First-principles data

formula & space group & method & result \\
\hline
Pd$_2$GeAs & Pmc2$_1$, No. 26 & r²SCAN & minimum Pd–As interatomic distance 2.50 Å; minimum Pd–Ge interatomic distance 2.51 Å \\
Yb$_4$OCl$_6$ & P6$_3$mc, No. 186 & r²SCAN with spin–orbit coupling & band gap E$_g$ including spin-orbit coupling (r2SCAN) 0.46 eV \\
Ru$_2$GaGe (ruthenium gallium germanide) & Fm$\bar{3}$m, No. 225 & r²SCAN & spectral position of the reflectivity minimum 700 nm; reflectance at the dip 25 % \\
Sr$_2$CrPt$_4$Ge$_3$ (strontium chromium platinum germanide) & P$\bar{4}$m2, No. 115 & r²SCAN & E$_f$ -0.8 eV atom⁻¹ \\